First-principles data

According to GGA-PBEsol, a sheet of CoSb2Se4 has a net spin moment of 0.15 Bohr magnetons per atom.